A sheet of MoSSe (space group Pnma) (3 layers) was studied in r2SCAN+D3(BJ), where its CBM depth below vacuum equals 4.14 eV.
Within LDA, the (001) facet of NaSb (space group P2_1/c) (11.0 Å slab) is found to have a CBM depth below vacuum of 2.92 eV.